Compound & Case & Functional & Remark & Stable charge state across the a-In$_3$GaZn$_2$O$_8$ band gap [e] \\
\hline
O vacancy near the amorphous Al$_2$O$_3$/amorphous In$_3$GaZn$_2$O$_8$ interface & at a depth of 3.2 Å in amorphous Al$_2$O$_3$ from interface 1, 3-fold coordinated by Al & HISS & one site in one model; shallow levels aren't counted; a lower structure may be missing & 2 \\
substitutional aluminum (Al_In) with additional hydrogen near the a-HfO$_2$/a-In$_3$GaZn$_2$O$_8$ heterointerface & in the amorphous In$_3$GaZn$_2$O$_8$, 1.5 Å away from interface 1 & TASK & one site in one model; shallow levels aren't counted; the passivant doesn't stay bonded at the defect; its depth differs with its charge & 1 \\